Ag<sub>3</sub>In<sub>3</sub>SnSb (silver indium tin antimonide) in No. 6 / r2SCAN / formation energy per atom: 0.05 eV per atom
PbSiAs<sub>2</sub> in No. 160 / LDA / formation energy per atom: 0.12 eV per atom
In<sub>7</sub>AlP<sub>8</sub> (indium aluminum phosphide) in No. 111 / PET-OMat-S (machine-learned potential) / formation energy per atom: -0.28 eV per atom
SnWTe<sub>4</sub> (tin tungsten telluride) in No. 187 / revTPSS (remark: doubtful: it includes the strain energy of another functional's geometry) / formation energy per atom: -0.02 eV per atom
YbTiWO<sub>6</sub> (ytterbium titanium tungsten oxide) in No. 99 / PBEsol / formation energy per atom: -2.89 eV per atom
Cd<sub>2</sub>HgZn<sub>2</sub>S<sub>5</sub> (cadmium mercury zinc sulfide) in No. 8 / PW91 (remark: doubtful: it includes the strain energy of another functional's geometry) / formation energy per atom: -0.63 eV per atom
TiNb<sub>3</sub>Ru<sub>8</sub>Al<sub>4</sub> intermetallic in No. 166 / PBEsol / formation energy per atom: -0.67 eV per atom
TlGaSeTe in R3m / LDA / formation energy per atom: -0.19 eV per atom
Cs<sub>2</sub>GeSnI<sub>6</sub> in No. 83 / PBEsol / formation energy per atom: -1.07 eV per atom
Pb<sub>2</sub>Sc<sub>2</sub>CP<sub>2</sub> in No. 187 / PET-OMAD-S (machine-learned potential) / formation energy per atom: -0.14 eV per atom
Fe<sub>2</sub>CaGeO<sub>6</sub> in No. 5 / PBE+U / formation energy per atom: -2.22 eV per atom
LiNbS2 in P-6m2 / PBEsol / formation energy per atom: -1.15 eV per atom
Pb<sub>2</sub>ZrTiO<sub>6</sub> (PZT 50/50) in No. 25 / PBE (remark: doubtful: it includes the strain energy of another functional's geometry) / formation energy per atom: -2.35 eV per atom
InBeAs (indium beryllium arsenide) in No. 194 / PBEsol / formation energy per atom: 0.06 eV per atom
AuNiPdSn intermetallic in No. 156 / PET-OMat-S (machine-learned potential) / formation energy per atom: -0.09 eV per atom
InBSb<sub>2</sub> in No. 156 / PBE (remark: doubtful: it includes the strain energy of another functional's geometry) / formation energy per atom: 0.44 eV per atom
PtAuSn8 in C222 / PBE / formation energy per atom: -0.17 eV per atom
MoIn<sub>2</sub>B<sub>2</sub> (molybdenum indium boride) in No. 44 / LDA (remark: doubtful: it includes the strain energy of another functional's geometry) / formation energy per atom: 0.40 eV per atom
TaNb<sub>2</sub>N<sub>3</sub> (tantalum niobium nitride) in No. 8 / PET-MAD-S 1.6 (machine-learned potential) / formation energy per atom: -1.37 eV per atom
InGaY<sub>2</sub>N<sub>4</sub> (indium gallium yttrium nitride) in No. 111 / PET-OMAD-S+D3(BJ) (machine-learned potential) / formation energy per atom: -0.91 eV per atom
Gd<sub>12</sub>Ni<sub>6</sub>In intermetallic in No. 204 / PBE+U / formation energy per atom: -0.30 eV per atom
γ-germanium nitride / PBE / formation energy per atom: 0.07 eV per atom [expt.: Ge3N4 (phase not stated): formation enthalpy -0.101 eV/atom (298 K)]
β-NaFeO2-type magnesium silicon nitride / PBE+D3(BJ) (remark: doubtful: it includes the strain energy of another functional's geometry) / formation energy per atom: -1.25 eV per atom
CsRbO (cesium rubidium oxide) in No. 216 / SevenNet-l3i5 (machine-learned potential) / formation energy per atom: -0.89 eV per atom
Fe6CdGe6 in Cmcm / PBE / formation energy per atom: -0.03 eV per atom
Na<sub>2</sub>ZnO<sub>2</sub> (sodium zinc oxide) in No. 14 / PBE / formation energy per atom: -1.35 eV per atom [expt.: Na2ZnO2 (phase not stated): formation enthalpy -188 kcal/mol (298 K)]
Rb<sub>2</sub>CoNiF<sub>6</sub> (rubidium cobalt nickel fluoride) in No. 123 / PBE+U / formation energy per atom: -2.64 eV per atom
PbF<sub>2</sub> (lead fluoride) in No. 225 / RPBE / formation energy per atom: -2.29 eV per atom [expt.: formation enthalpy -2.3354 eV/atom (beta, 298.15 K)]
Zn<sub>6</sub>S<sub>5</sub>Te in No. 156 / PBEsol / formation energy per atom: -0.70 eV per atom
MoMn<sub>3</sub>Ge<sub>4</sub> (molybdenum manganese germanide) in No. 146 / r2SCAN (remark: doubtful: it includes the strain energy of another functional's geometry) / formation energy per atom: -0.07 eV per atom
HfTiV<sub>2</sub>O<sub>8</sub> (hafnium titanium vanadium oxide) in No. 21 / PBE (remark: doubtful: it includes the strain energy of another functional's geometry) / formation energy per atom: -2.81 eV per atom
TiBaO<sub>2</sub>S in No. 6 / PBE / formation energy per atom: -2.54 eV per atom